Computed values

Crystal & Space group & System & Method & Result \\
\hline
Mg5Zn & Pmma & - & LDA (VWN) & density of states within about 0.4 eV of the Fermi level 0.371 states/eV per atom \\
NiPtSi2 & Pm & (001) biaxial strain, ε = +1.6% & AM05 & density of states within about 0.4 eV of the Fermi level 0.280 states/eV per atom \\
MnBa2N3 & P-1 & lattice parameters set to Ca2MnN3 values & BEEF-vdW & density of states within about 0.4 eV of the Fermi level 0.327 states/eV per atom \\
Sc3TeS2 & P-3m1 & - & DFT (LDA) & density of states within about 0.4 eV of the Fermi level 0.600 states/eV per atom \\
Ni2MgO4 & I41/a & nonmagnetic calculation & DFT (LDA) & density of states within about 0.4 eV of the Fermi level 0.956 states/eV per atom \\
Ti3GeN2 & P63/mmc & (11-20) biaxial strain, ε_∥ = -2.25%, ε_⊥ = 0 & DFT-PBEsol & density of states within about 0.4 eV of the Fermi level 0.420 states/eV per atom; energy relative to the unstrained cell 19.91 meV/atom; mean in-plane stress, positive in tension -12.98 GPa \\
Al6N2P3Sb & Pm & - & SCAN & density of states within about 0.4 eV of the Fermi level 0.079 states/eV per atom \\
CuPt6Sb & P4/mmm & 33% unlike-species pairs, P4/mmm ordering & vdW-DF3-opt1 & density of states within about 0.4 eV of the Fermi level 0.759 states/eV per atom \\